Computed values

Sc2Sb2SeS2Te3, 2D form
functional: HSEsol
IP: 5.70 eV

GaS, 2D form, uniaxial strain of +1.6% in the sheet plane, transverse to the shortest primitive vector, no Poisson relaxation
functional: DFT (PBE)
IP: 6.18 eV

Bi2Se2Te, 2D form, biaxially strained in plane by -0.8%
functional: RPBE+D3
IP: 5.83 eV

WCrO6, 2D form
functional: DFT (PBEsol)
remark: doubtful
IP: 8.95 eV

ordered W0.5Mo0.5Se2, 2D form, using the WMoS4 cell parameters
functional: LAK
IP: 5.18 eV

Bi2S3, 2D form, using the Bi2Se3 cell parameters
functional: DFT (PBEsol)
IP: 6.47 eV

H2CdO2, 2D form, biaxially strained in plane by -2%
functional: r2SCAN meta-GGA
IP: 4.56 eV

BiSbTe3, 2D form
functional: HSE06@PBE
IP: 5.37 eV

ZrSnS4, 2D form
functional: DFT-LDA
IP: 6.63 eV

CaSn3O4, sheet
functional: DFT (PBE)
remark: doubtful
IP: 5.09 eV

Hf2ZrS3Se3, 2D form, +2% uniaxial strain along the shortest lattice vector, other dimensions fixed
functional: DFT (PBEsol)
IP: 5.90 eV

ordered Sn0.75Ge0.25S2, 2D form
functional: DFT (PBE)
IP: 6.96 eV